Calculated properties

## SrIn$_2$I$_4$(100) [C2/m, #12], 12.2 Å film
r2SCAN+SOC results
surface energy γ: 0.0 J/m2